Computed values

When the 11 O atoms (those within 4 Å of the defect) at an O vacancy holding one H (charge +1; as H on metal; the missing O was bonded to 2 In and 1 Ga; nearest metals Ga at 2.0 Å, In at 2.1 Å, In at 2.2 Å, In at 3.4 Å and In at 3.6 Å) in amorphous In-Ga oxide (In:Ga = 2:1) is calculated with r2SCAN (remark: not checked against measurements; a learned potential made the glass; includes a lasting rearrangement of the glass; without the cell's charged background, about 0.2 eV higher per unit of positive charge), the average initial-state O 1s BE shift vs. the same atoms in the defect-free cell is 0.07 eV. When the reaction InI3* → In vacancy + InI3(g) at a top In atom (originally bonded to 3 O and 3 F) on F-terminated bixbyite In2O3(111) (3.4 F nm⁻²) (1.78 nm² cell) is calculated with ωB97M-V//r²SCAN+rVV10 (remark: not checked against measurements; a state may be metastable), the E_des of the etch product is 5.24 eV. When Hf(NMe2)4 adsorbed on bare β-Si3N4(10-10) (coverage 0.76 per nm², intact) is calculated with r²SCAN+rVV10 (remark: not checked against measurements; at best metastable, as a reacted form is lower in r2SCAN+rVV10; a bond of the surface opens), the adsorbate binding energy E_b (more negative = stronger binding) is -5.01 eV. When the gas-phase ion-pair formation e⁻ + InMe(NMe2)2 → InMe(NMe2)⁻ + NMe2⁺ (rearranged) + e⁻ is calculated with PBE0-D3(BJ)//ωB97X-D3(BJ) (remark: not checked against measurements), the thermodynamic threshold (T = 0 K) is 6.67 eV. We ran r²SCAN on r²SCAN+rVV10 geometries on a V atom (in C9H22O4V; bonded to 4 O, and to O of the surface) of the adsorbed product of the step O-H* + VO(OiPr)3 → O-V(OH)(OiPr)3* on SiO2(101) (α-cristobalite, single SiOH: 4.9 nm⁻²) (coverage 0.61 per nm²) (remark: the product may have lower forms) and found that its net Bader charge of the vanadium atom in the ground state is 2.28 e, its Bader charge on core-ionised V, counting the hole's positive charge is 1.95 e and its gain in QTAIM electron population of the adsorbate due to the core hole (exaggerates the charge transfer) is 0.31. We ran RPBE//rev-vdW-DF2 on atomic C adsorbed on Al-terminated D023-ZrAl3(110) (remark: the same calculation in rev-vdW-DF2 missed its lab check) and found that its formation energy w.r.t. CH4(g) + H2(g) is 2.37 eV. We ran r²SCAN+rVV10 on a Cl atom (in Cl5W; bonded to W, and to Al of the surface; Cl-W 2.87 Å, Cl-surface Al 2.23 Å) of reacted WCl6 (split into Cl5OW (with O from the slab, on Al) and Cl (on Al)) on clean (0001)-oriented α-Al2O3 surface (coverage 0.73 per nm²) (remark: other products may be lower) and found that its height along the surface normal, measured from the adsorbate-free slab's topmost heavy atom is 2.6 Å. We ran HSE06 (relaxed in HSE06) on an H at an O vacancy site in amorphous In Ti oxide with In and Ti in the atomic ratio 5:1 (remark: a learned potential made the glass; not checked against measurements; the RPA puts such levels lower in energy; single trapped electrons weren't searched, and may be lower in hybrids; some of its traps are shallow in r2SCAN, and may ionise in a larger cell; leaves out sites that trap nothing; at some sites another trap is over 1 eV lower) and found that its site-to-site variation (standard deviation) of the +1/-1 defect level is 0.26 eV and its site-to-site variation (standard deviation) of the +1/-1 level, after any energetically favourable hop at each charge is 0.26 eV. We ran HSE06 on V_N-Si_Al in AlN (net spin 1 μB at charge +1 and 0 μB at charge 0) (remark: such values missed their lab check) and found that its PL FWHM (0 K, electron capture, initial charge +1) is 0.49 eV and its photoluminescence linewidth at 0 K for recombination of a valence-band hole with the defect in charge state 0 is 0.53 eV. We ran r²SCAN+rVV10 on an isolated TiO2(101) slab of 6 cation layers cleaved from bulk anatase (I41/amd) (2×1 cell, bare, doped with 1 Ge for Ti per 39 Å² cell, dopants in the outermost cation layer) (remark: not checked against measurements) and found that its mean Δ bond vector, doped vs undoped, in cation layer 1 from the dopant-side face is 0.08 Å, its mean Δ bond vector, doped vs undoped, in cation layer 2 from the dopant-side face is 0.03 Å, its mean Δ bond vector, doped vs undoped, in cation layer 3 from the dopant-side face is 0.01 Å, its mean Δ bond vector, doped vs undoped, in cation layer 4 from the dopant-side face is 0.00 Å, its mean Δ bond vector, doped vs undoped, in cation layer 5 from the dopant-side face is 0.00 Å and its mean Δ bond vector, doped vs undoped, in cation layer 6 from the dopant-side face is 0.00 Å. When the Rh_Ga defect in GaAs (net spin 0 μB at charge +2 and 1 μB at charge +1) is calculated with HSE06 (remark: one charge would lose its carrier to a band; such values missed their lab check), the relaxation energy in charge state +2, from the equilibrium geometry of charge state +1 is 0.15 eV, the Huang–Rhys S of the final charge state +2 after a vertical transition at the geometry of charge state +1 is 11, the effective phonon energy at charge +2, +2/+1 configuration coordinate is 12 meV, the relaxation energy in charge state +1, from the equilibrium geometry of charge state +2 is 0.16 eV, the Huang–Rhys S of the final charge state +1 after a vertical transition at the geometry of charge state +2 is 12 and the effective phonon energy at charge +1, +2/+1 configuration coordinate is 13 meV. When boron interstitial migration in tetragonal RuO2 (P4_2/mnm) (in the fastest direction, along [001]) is calculated with RPBE + harmonic transition-state theory on rescaled r²SCAN geometries and vibrations (remark: not checked against measurements; run without spin, though r2SCAN would give the crystal moments), the log10 of the diffusion coefficient in m²/s at 100 °C is -22.3, the log10 of the diffusion coefficient in m²/s at 400 °C is -15.1, the log10 of the diffusion coefficient in m²/s at 800 °C is -11.7, the activation energy for diffusion from the Arrhenius slope at 400 °C is 1.21 eV and the log10 D_0 (D_0 in m²/s, T = 400 °C) is -6.0. We ran optB88-vdW//rev-vdW-DF2 on N2H4* → 2 NH2* on acac-precovered Ru(10-15) (1.8 acac/nm²) (1.69 nm² cell, acac: acetylacetonate) (remark: not checked against measurements) and found that its reaction energy relative to isolated adsorbed species, without coadsorbate interactions is -2.00 eV. We ran ωB97M(2) with measured sublimation enthalpies and rev-vdW-DF2's formation energy of the solid on the reaction NiCp(NO)(g) + 1/2 Si2H6(g) → NiSi(s) + 4/5 CpH(g) + CO(g) + 1/10 H2(g) + NH3(g) (remark: the same calculation in ωB97M-V missed its lab check) and found that its reaction enthalpy at 298 K is -2.89 eV. We ran PBEsol on the Fe_i defect in ZnO (charge +3, 5 unpaired electrons) and found that its d(Fe–Zn) to the closest Zn atom is 2.57 Å and its radial force constant of the shortest Fe–Zn pair is 4.3 eV/Å². We ran rev-vdW-DF2//r²SCAN+rVV10 on the reaction HF(g) → HF(surface, split or whole) on fluorinated bixbyite Y2O3(111), with 3.1 bridging F per nm², after adsorbing 4.1 HF per nm² (1.94 nm² cell) (remark: not checked against measurements; a rebuilt layer, which a real surface needn't reach) and found that its coverage-averaged reaction energy, 0 → this coverage is -2.09 eV and its mean ΔE_rxn from 3.1 nm⁻² up to this coverage is -1.85 eV. When Ti_Hf-C_O in ZrHfO4 (Pc) (polar orthorhombic phase, Hf and Zr in alternate (001) planes, charge +2, at a 3-fold site of O, C1 symmetry, local vibrational mode: the only one) is calculated with r2SCAN (remark: its lab check passed, but had no case like this), the harmonic vibrational frequency shift on substituting ¹³C for the defect's ¹²C is -26.7 1/cm. We ran r²SCAN ΔSCF on r²SCAN+rVV10 geometries on an O atom (bonded to H and C; donating an H bond to O) of intact adsorbed acetic acid on fluorine-terminated m-HfO2(001) with a bridging F density of 7.6 nm⁻² (coverage 0.95 per nm²) (remark: its lab check passed, but had no case like this; one of several forms of this termination; the surface is metastable, as it has a lower form) and found that its O 1s binding energy (referenced to the vacuum level of the adsorbate-free surface, calibrated to one measured line) is 539.28 eV, its O 1s binding energy shift relative to the substrate peak is 2.84 eV, its O 1s core-level shift excluding final-state screening, relative to the same line of the substrate is 1.27 eV and its O 1s XPS shift due to final-state effects, measured from the substrate's own peak is 1.57 eV. When bond cleavage in Mo(PF3)3* yielding Mo(PF3)2* and PF3* on a hexagonal MoSi2(10-11) surface terminated by Si atoms is calculated with RPBE//rev-vdW-DF2 (remark: this method puts whole depositions too far uphill), the reaction energy relative to isolated adsorbed species, without coadsorbate interactions is 0.30 eV. When nonpolar layered hexagonal AlN in which the layers are held flat, calcium substitutes for 12.5% of the cations and 4.17% of the nitrogen sites are left empty to compensate (stress-free, one quasi-random Al42Ca6N46 cell) is calculated with HSE06 on r²SCAN+rVV10 geometries (remark: this method missed its lab check), the calculated E_gap (counting any defect levels) is 1.24 eV. We ran LAK on r²SCAN geometries on an O atom (bonded to 2 In and 2 Zn; 3.80 Å from the defect) at an O vacancy holding one H (charge -1; as H on metal; the missing O was bonded to 1 In and 3 Zn; nearest metals Zn at 1.9 Å, Zn at 2.0 Å, Zn at 2.1 Å, In at 2.2 Å and Zn at 3.1 Å) in amorphous indium zinc oxide with an atomic In:Zn ratio of 1:3 (remark: such values missed their lab check; a learned potential made the glass; it may ionize in a larger cell; metals trap two of the electrons, and in HSE06 such forms are almost never as stable as charge +1) and found that its ¹⁷O quadrupole coupling C_Q (eQV_zz/h) is 3.30 MHz. When the Bi_Si defect in sinoite (Si2N2O) (charge -2, spin 1/2, about C1 symmetry, nucleus: O with 2 Si at 1.64 Å, 2.82 Å from the atom with the most spin) is calculated with HSE06 (remark: this charge is never the stable one), the ¹⁷O A-tensor eigenvalue of smallest magnitude is -2.69 MHz, the ¹⁷O HFC principal value A_ii (second largest in magnitude) is -2.85 MHz, the ¹⁷O HFC principal value A_ii (greatest in magnitude) is -6.85 MHz and the core contribution to the ¹⁷O Fermi contact term is 0.89 MHz. When InSb (F-43m) with Se on 1.56% of the Sb sites (2.3×10²⁰ cm⁻³) (periodic array of neutral dopants, at the undoped r2SCAN+rVV10 lattice, no spin-orbit coupling) is calculated with r2SCAN (remark: the same calculation in HSE06 missed its lab check; the band is ill-defined at some k-points; the Fermi level is uncertain; the sampled k-points may miss some valleys), the ε_F − ε_v is 0.931 eV and the doping-induced increase in optical bandgap is 0.872 eV. When the aqueous cleavage of the Ti-N bond of Ti(NH2)3-NHTi(NH2)3 (a cluster model of a nitrogen-rich nitride of Ti) by HF2⁻ (3 further explicit waters, etchant at 1 mol/L, a path on which the metal first binds the new group) is calculated with PBE0-D3(BJ)/SMD//B3LYP-D4 (remark: this method missed its lab check; rough, as its top isn't a saddle; the metal has fewer neighbors than in many solids, so may react far more easily than its film; the metal may hold too few waters; ωB97M-V's barriers on metals are below measured ones; forms with a further bridge, which can be much lower, were left out), the free energy of activation ΔG_act (25 °C, max. rise from reactants or any prior minimum, even off-path) is 39.1 kJ/mol and the log10 of the pseudo-first-order Eyring rate constant per bond in s⁻¹ at 25 °C and 1 mol/L etchant is 5.9. We ran HSE06 on Cl on Te's site next to interstitial H in ZnTe (F-43m) (in its lowest form at each charge) (remark: the pair may not be bound; not checked against measurements) and found that its lowest of the three principal elastic dipole components, charge +2, Fermi level pinned to the VBM (positive = lattice dilation) is 7.8 eV, its elastic dipole tensor, middle principal component, q = +2, E_F at VBM, positive if the defect expands the lattice is 9.1 eV and its largest principal value of the elastic dipole tensor in charge state +2 with the Fermi level at the VBM (positive for lattice expansion) is 10.2 eV. We ran LAK on r²SCAN geometries on an O atom (bonded to 2 In and 2 Zn; 3.32 Å from the defect) at an O vacancy (charge 0; the missing O was bonded to 2 In and 2 Zn; nearest metals In at 1.6 Å, In at 1.8 Å, Zn at 2.3 Å, Zn at 2.5 Å and Zn at 3.2 Å) in amorphous indium gallium zinc oxide with an atomic ratio of In:Ga:Zn = 3:1:1 (remark: such values missed their lab check; a learned potential made the glass; includes a lasting rearrangement of the glass) and found that its ¹⁷O quadrupole coupling C_Q (eQV_zz/h) is 1.68 MHz. We ran r2SCAN on cubic NbN (Fm-3m) (in shear on (110) along [001], other stresses relaxed) (remark: in r2SCAN the structure is unstable, or nearly so, even before it's strained) and found that its Nb-N bond length (most elongated bond of this type) under a shear strain of 48.1% is 2.324 Å. We ran r²SCAN+rVV10 on a (100) superlattice of rutile TiO2 and HfO2 (7 and 1 cation planes in turn, stress-free, space group P2/m, the ideal rutile cell's axes) (remark: this method missed its lab check; the rutile cell can't hold a distortion that may lower it; functionals disagree on whether it's polar; undoped rutile TiO2 comes out much too soft) and found that its soft-mode frequency (E ∥ a) is 121 1/cm, its polar soft-mode frequency ω_SM along b is 120 1/cm, its soft-mode frequency (E ∥ c) is 22 1/cm, its ratio of the soft-mode dielectric strength to the ionic permittivity along a is 0.16, its soft-mode fraction of the ionic dielectric constant along b is 0.78 and its fractional soft-mode contribution to ε_ion along c is 0.90. We ran r²SCAN with half a core hole on the O atom (of those within 4 Å) whose 1s level changes most at an O vacancy (charge 0) in amorphous indium gallium zinc oxide with an atomic ratio of In:Ga:Zn = 2:1:3 (remark: such values missed their lab check; a learned potential made the glass; some sites may ionize in a larger cell; some sites include a lasting rearrangement of the glass) and found that its mean O K-edge absorption centroid energy of the 4 O atoms bonded to 2 In and 2 Zn (window 528–548 eV, broadening 1 eV, energy scale calibrated to the measured peak of ZnO) is 538.42 eV, its centroid of the O K-edge X-ray absorption spectrum between 528 and 548 eV, broadened by 1 eV, aligned to the experimental peak of ZnO and averaged over the 5 sites where O is coordinated by 1 In, 1 Ga and 2 Zn is 538.76 eV, its site-averaged O K-edge onset shift ΔE_onset (27 sites, relative to the same atom in the defect-free cell) is -0.46 eV, its shift in the O K-edge onset energy relative to the same atom in the defect-free structure, lowest value among 27 sites is -1.31 eV, its O K-edge XANES onset shift vs. the same atom without the defect (max of 27 sites) is 0.03 eV and its site-to-site variation in the shift of the oxygen K-edge onset (1σ, 27 sites) is 0.30 eV. When a wurtzite-phase Al0.86B0.14N(0001) film with top and bottom MoSi2(110) electrodes shorted together (8 cation planes thick, ordered alloy with zigzag chains of the rarer cation, tetragonal MoSi2 strained to fit the film, abrupt single-domain model) is calculated with r²SCAN+rVV10 (remark: this method missed its lab check; an electrode reconstructed; includes any change in the interface's bonding), the change in the interfacial barrier E_C − E_F on ferroelectric switching (P away from minus toward the electrode) is 0.38 eV and the effective interfacial screening length is 0.012 Å. We ran rev-vdW-DF2 on an ordered monolayer of the amine C6H7N (R-NH2 → RNH2*, R = phenyl) on bare Rh(111) (4.02 molecules per nm², 2 per cell) (remark: this kind of calculation missed its lab check; such tilts were far too large) and found that its average tilt of the tails away from the perpendicular to the surface is 46 deg. When Hf0.5Zr0.5O2 (Pca2₁) ((011) film at -2% biaxial strain, one quasi-random Hf16Zr16O64 cell, uniform polarization reversal through the tetragonal structure) is calculated with HSE06 on r²SCAN+rVV10 geometries, the calculated E_gap (at the transition state) is 5.96 eV.